Calculations on the gas-phase reaction Ru(C2H5)Cp(CO)2 + HOSiH2OSiH2OH → Ru(OSiH2OSiH2OH)Cp(CO)2 + C2H6 (path: proton relay through the neighboring OH; second reactant: a molecular model of a pair of neighbouring silanols; surface modeled: silica) with r2SCAN-D4//ωB97X-D3(BJ) (remark: not checked against measurements; DFT didn't confirm the whole path; the direct proton transfer may be lower) yield an enthalpy of the singlet transition state for step 1 of 2 relative to the separated reactants at 298 K of 111.2 kJ mol⁻¹. With ωB97M-V with measured sublimation enthalpies, we obtain for the reaction Ir(hfac)(CO)2(g) + 15/4 O2(g) → Ir(s) + 5/2 CF2O(g) + 9/2 CO2(g) + HF(g) (hfac: hexafluoroacetylacetonate) (remark: this method missed its lab check) a ΔH_rxn(298 K) of -17.10 eV.